With HSE06, we obtain for Ba2STe (P4/nmm, #129) a volume of 43 Å³/atom.

Calculations on Cl6Mg2Pb (P-31m, #162) (biaxially strained by +3% in the (0001) plane, cell otherwise fixed) with TM (remark: doubtful) yield a mean electron mass of 0.80 m_e.

With r²SCAN, we obtain for AgIn3Zr4 (P4/mmm, #123) an energy of formation of -0.3 eV/atom.

With PET-MAD-S 1.6 (machine-learned potential), we obtain for Ge3Se3Sn2Te2 (R-3m, #166) a lowest optical phonon at the zone centre (negative if imaginary) of -88.92 cm⁻¹.

Calculations on CuP2Zr (P4/nmm, #129) (under an applied pressure of 6 GPa) with r²SCAN yield a change in volume of -3.833 %.

Calculations on C4H5Cl3O3 (P-1, #2) (under an applied pressure of 6 GPa) with HSE06+D3 yield a density of 2.317 g/cm³, a mean distance to the nearest neighbour of 1.265 Å and a mean distance from the Cl site to its first shell of neighbours of 1.743 Å.

Calculations on Ba3Ge3Pb2SbSr3 (C2, #5) ((010) in-plane biaxial strain of -1%) with r²SCAN yield a density of states within about 0.4 eV of the Fermi level of 0.486 states/eV per atom, an energy relative to the unstrained cell of 1.610 meV/atom and a mean in-plane stress, positive in tension of -0.777 GPa.

With PBEsol, we obtain for SrMoO3 (Imma) (-0.75% uniaxial strain along [001]) (remark: doubtful) a density of states within about 0.2 eV of the Fermi level of 0.383 states/eV per atom.